Simulation summary

crystal  system  method  remark  reaction energy with each species adsorbed separately [eV]
Si2H6* → 2 SiH3* on O-precovered Ru(0001) (11.8 O/nm²)  periodic surface cell of 1.02 square nanometres  rev-vdW-DF2  not checked against measurements; it may split as it lands  -1.23
reaction Mo((CH3)3CN)2* → Mo(CH3C(CH2)(CH3)N)((CH3)3CN)* + H* on Mo(111)  -  RPBE//rev-vdW-DF2  this method puts whole depositions too far uphill  -0.04